Simulation summary

crystal	symmetry	case	method	remark	result
SiC	P63mc	triple Shockley stacking fault (5,3) on (0001), 4H polytype, Zhdanov numbers counted towards the Si face, repeated every 60 Å	HSE06 on r²SCAN geometries	-	calculated band gap narrowing 0.586 eV; valence band edge relative to the perfect crystal's 0.037 eV; conduction band edge relative to the perfect crystal's -0.549 eV; calculated band gap without the fault 3.139 eV
GaN	P6₃mc, #186	IDB* configuration of the (101̄0) inversion domain boundary, under 3% tensile strain along the plane's normal, counting the work against that constant stress, repeated every 32 Å	r2SCAN	not checked against measurements; a shift away from the gap comes only from the repetition	calculated band gap narrowing -0.014 eV; valence band edge relative to the perfect crystal's -0.006 eV; conduction band edge relative to the perfect crystal's 0.008 eV
InSb	F4̄3m, #216	(111) intrinsic stacking fault, under 2% compressive biaxial strain in the plane, repeated every 54 Å	HSE06 on r²SCAN geometries	not checked against measurements; a shift away from the gap comes only from the repetition	calculated band gap narrowing 0.002 eV; valence band edge relative to the perfect crystal's 0.011 eV; conduction band edge relative to the perfect crystal's 0.009 eV
BeO	P63mc	I1 stacking fault on (0001), under 2% tensile biaxial strain in the plane, repeated every 50 Å	r2SCAN	not checked against measurements	calculated band gap narrowing 0.031 eV; valence band edge relative to the perfect crystal's 0.010 eV; conduction band edge relative to the perfect crystal's -0.021 eV
AlAs	F-43m	coherent twin boundary on (111), a rotation twin, repeated every 36 Å	r2SCAN	not checked against measurements; a shift away from the gap comes only from the repetition	calculated band gap narrowing -0.037 eV; valence band edge relative to the perfect crystal's 0.011 eV; conduction band edge relative to the perfect crystal's 0.048 eV
Si	P6₃/mmc, #194	extrinsic (extra-plane) stacking fault on (0001), repeated every 54 Å	r2SCAN	not checked against measurements; a shift away from the gap comes only from the repetition	calculated band gap narrowing -0.023 eV; valence band edge relative to the perfect crystal's -0.021 eV; conduction band edge relative to the perfect crystal's 0.002 eV
AlN	P6₃mc, #186	Holt-type inversion domain boundary on (101̄0), after sliding sideways from the ideal structure, repeated every 30 Å	HSE06 on r²SCAN geometries	not checked against measurements	calculated band gap narrowing 3.533 eV; valence band edge relative to the perfect crystal's 2.872 eV; conduction band edge relative to the perfect crystal's -0.661 eV; calculated band gap without the fault 5.596 eV
BP	F4̄3m, #216	extrinsic (extra-plane) stacking fault on (111), repeated every 50 Å	HSE06 on r²SCAN geometries	a shift away from the gap comes only from the repetition	calculated band gap narrowing 0.010 eV; valence band edge relative to the perfect crystal's 0.050 eV; conduction band edge relative to the perfect crystal's 0.039 eV
Ge	Fd3̄m, #227	coherent (111) twin boundary, under 3% compressive strain along the plane's normal, counting the work against that constant stress, repeated every 35 Å	HSE06 on r²SCAN geometries	not checked against measurements; a shift away from the gap comes only from the repetition	calculated band gap narrowing 0.052 eV; valence band edge relative to the perfect crystal's -0.004 eV; conduction band edge relative to the perfect crystal's -0.056 eV
C	Fd3̄m, #227	coherent (111) twin boundary, under 3% compressive strain along the plane's normal, counting the work against that constant stress, repeated every 36 Å	TASK on r²SCAN geometries	not checked against measurements; a shift away from the gap comes only from the repetition	calculated band gap narrowing -0.055 eV; valence band edge relative to the perfect crystal's -0.017 eV; conduction band edge relative to the perfect crystal's 0.038 eV
InP	P6₃mc, #186	(112̄0) PSF, with a shift of 1/2[1-101], repeated every 29 Å	TASK on r²SCAN geometries	not checked against measurements; a shift away from the gap comes only from the repetition	calculated band gap narrowing 0.061 eV; valence band edge relative to the perfect crystal's 0.069 eV; conduction band edge relative to the perfect crystal's 0.008 eV
GaSb	F-43m	antiphase boundary on (110), under 2% tensile biaxial strain in the plane, repeated every 30 Å	TASK on r²SCAN geometries	not checked against measurements	calculated band gap narrowing 0.152 eV; valence band edge relative to the perfect crystal's 0.148 eV; conduction band edge relative to the perfect crystal's -0.004 eV
GaP	F4̄3m, #216	extrinsic (extra-plane) stacking fault on (111), repeated every 50 Å	HSE06 on r²SCAN geometries	-	calculated band gap narrowing 0.020 eV; valence band edge relative to the perfect crystal's 0.020 eV; conduction band edge relative to the perfect crystal's 0.000 eV; calculated band gap without the fault 2.258 eV
ZnTe	F4̄3m, #216	(111) intrinsic stacking fault, under 3% tensile strain along the plane's normal, counting the work against that constant stress, repeated every 51 Å	HSE06 on r²SCAN geometries	not checked against measurements; a shift away from the gap comes only from the repetition	calculated band gap narrowing 0.003 eV; valence band edge relative to the perfect crystal's 0.008 eV; conduction band edge relative to the perfect crystal's 0.005 eV
GaAs	F-43m	antiphase boundary on (110), after sliding sideways from the ideal structure, under 2% tensile biaxial strain in the plane, repeated every 30 Å	r2SCAN	not checked against measurements	calculated band gap narrowing 0.232 eV; valence band edge relative to the perfect crystal's 0.230 eV; conduction band edge relative to the perfect crystal's -0.002 eV